Computed values

AlInNb₂O₈ in Cm / r²SCAN / K0 177 GPa
ThCdNAs in R3̄m / r2SCAN+rVV10 / theoretical minimum direct band gap 0.924 eV